Calculated properties

monoclinic Co₃Ir₂ (C2/m) by r2SCAN => total magnetic moment per atom 1.41 μB per atom
CsGaP (Immm) by HSE06 => calculated minimum direct energy gap 1.19 eV, calculated electronic band gap Eg with SOC included 0.27 eV
tetragonal SrAu₉Zn₂ (I4₁/amd) by r2SCAN => E_f -0.31 eV per atom
β-iron(II) molybdate (110) (C2/m) by r2SCAN+U => ΔE_ads(H₂O) at a metal/metalloid cation site -0.60 eV, ΔE_ads(NH₃) at a metal/metalloid cation site -0.85 eV, E_ads(H₂O) − E_ads(NH₃) on a metal or metalloid ion 0.24 eV
tetragonal NaBa₇W₈O₃₂ (I-4) by B3LYP => V/N 17.3 Å³/atom
rhombohedral barium cyanate (R-3c) by r2SCAN+rVV10 => total magnetic moment per atom 0.00 μB per atom
tetragonal BiSnSe₂F (P4/nmm) by HSE06 => calculated bandgap energy 1.14 eV
orthorhombic Sr₂Fe₂O₅ (Fmmm) by r2SCAN+U => E_f -2.39 eV per atom; vs lab value: Sr2Fe2O5 (Ima2): formation enthalpy -509.6 kcal/mol (298 K)
Sn2GeSi (I-42d), interstitial O by r2SCAN => volume occupied by a single inserted O atom 15.4 Å³, ΔM_tot of the cell on adding one O atom 0.00 μ_B
black dioptase (copper metasilicate) by r2SCAN+U => E_f -2.16 eV per atom
monoclinic Ca₈PbZnFe₆Si₁₆O₄₈ (C2) by r2SCAN+U (remark: the magnetic order is undecided) => largest atomic magnetic moment 3.50 μ_B, μ0M 0.10 T, lowest energy among non-FM spin configurations, referenced to FM -1 meV per magnetic atom
monoclinic Sb₃Te₂Se₂ (C2/m) by r2SCAN+rVV10 => E_f -0.13 eV per atom